Calculated properties

At the RPBE level, zirconium diffusion in the Cu lattice (remark: the same calculation in r2SCAN missed its lab check) shows a migration barrier of the pair of substitutional Zr and a vacancy on Cu sites of 0.58 eV.